Simulation summary

HSEsol gives Mg<sub>18</sub>Zn<sub>17</sub>SnSe<sub>18</sub>S<sub>18</sub> (P3m1) an average volume per atom of 23 Å³ per atom.

HSE06 gives Cu2ZnSiS4 (Pc) a calculated min. direct gap of 3.07 eV. Measurements on Cu2ZnSiS4 (wurtz-stannite, Pmn21) find a smallest direct gap of 3.39 eV (single crystal, E perpendicular to c, extrapolated to 0 K, piezoreflectance).

r²SCAN gives CaRhH<sub>2</sub> (P4/mmm) a formation enthalpy of -0.6 eV atom⁻¹.

r²SCAN predicts that ScFe2Si2 (Pbcm) has a largest site-resolved magnetic moment of 2.20 μB, a magnetisation μ<sub>0M</sub> of 0.00 T and a FM stabilisation energy against the most favourable competing order of -94 meV per magnetic atom.

r²SCAN predicts that ThHf2N4 (Cmcm) has an average volume per atom of 13 Å³ per atom.

r²SCAN gives Pt7InSi2 (I4/mmm) a density ρ of 16.20 g cm⁻³, a formation energy with respect to competing phases of -11 meV per atom, an E<sub>coh</sub> of 5.79 eV atom⁻¹ and a N(E<sub>F</sub>) of 0.28 per eV per atom.

r²SCAN gives TaRh(101) surface (P4/mmm) an electron work function of 4.4 eV.

r²SCAN predicts that Ni15BeSi24 (P3m1) has a total magnetic moment per atom of 0.0 μ_B/atom.

r2SCAN+rVV10 predicts that SrZnO2 (Pnma) has a highest hole effective mass in any crystal direction of 30.96 m_e, a splitting between the top two valence bands at the VBM of 0.01 eV, a smallest energy separation to the next band among states near the valence band maximum of 0.00 eV and a splitting between the spin-up and spin-down valence band maxima of 0.00 eV.

RPBE predicts that the (10-11) surface of Y2Co17 (R-3m) has an E<sub>ad</sub> of H using RPBE of -0.54 eV, an E<sub>ad</sub> of S using RPBE of -2.364 eV and a RPBE adsorption energy of H relative to that of S of 1.82 eV.

r2SCAN+rVV10 predicts that ScCuIn<sub>2</sub>(170) surface (Cmcm) has an E<sub>surf</sub> of 1.2 J/m2.

r²SCAN predicts that PtSnSe (P2<sub>1</sub>3) has a density ρ of 10.34 g cm⁻³, a formation energy with respect to competing phases of 7 meV per atom and an E<sub>coh</sub> of 4.46 eV atom⁻¹.